Q: What does DFT-r2SCAN give for Sc3Se (Pnma, No. 62)?
A: The magnetic moment per atom is 0.00 Bohr magnetons per atom.

Task: estimate the DFT-r2SCAN result for Zr2Zn2In (Cmmm).
Answer: magnetic moment per atom 0.00 Bohr magnetons per atom

Task: estimate the DFT-PBEsol result for PbPd2O4 (I4_1/a, No. 88).
Answer: magnetic moment per atom 0.00 Bohr magnetons per atom

Q: What does r²SCAN+rVV10 give for Ni5SbTe2 (I4/mmm, No. 139)?
A: The magnetic moment per atom is 0.00 Bohr magnetons per atom.